First-principles data

Crystal & Symmetry & System & Method & Remark & Formation energy per atom [eV/atom] \\
\hline
monoclinic ordered Hf$_{0.5}$Ti$_{0.5}$V$_3$ & P2$_1$/m & superlattice, 2/2 stacking & GGA-PBEsol & - & 0.06 \\
cubic Mn$_2$CoSn & F$\bar{4}$3m & - & RPA@PBEsol & doubtful: it includes the strain energy of another functional's geometry & -0.02 \\
Sc4Ag2MgCu & Amm2 & 1 + 1 superlattice & MS2 & doubtful: it includes the strain energy of another functional's geometry & -0.19 \\
RhAl2 & Fm-3m & - & RPA@r2SCAN & - & -0.66 \\
ScCu2Al3 & P6/mmm & - & GGA-PBEsol & - & -0.34 \\
MoFe3 & Cmcm & - & TM & doubtful: it includes the strain energy of another functional's geometry & 0.10 \\
orthorhombic ordered Hf$_{0.5}$Zr$_{0.5}$Ge$_2$ & Amm2 & superlattice, 1/1 stacking & PET-MAD-S 1.6 (machine-learned potential) & - & -0.55 \\
rhombohedral ordered Zr$_{0.5}$Ti$_{0.5}$SeHBr & R3m & superlattice, 1/1 stacking & DFT-LDA & doubtful: it includes the strain energy of another functional's geometry & -1.24 \\
orthorhombic Ni$_3$HgAlGa & Pmmm & superlattice, 1/1 stacking & GGA-PBEsol & - & -0.35 \\
rhombohedral ScSbIn$_2$O$_6$ & R3 & superlattice, 2/2 stacking & vdW-DF-cx & - & -2.14 \\
L12 PtCo$_3$ & - & - & MACE-MPA-0 (machine-learned potential) & - & -0.06 \\
cubic Zr$_6$PtPd & Pm$\bar{3}$ & - & DFT-LDA & doubtful: it includes the strain energy of another functional's geometry & -0.45 \\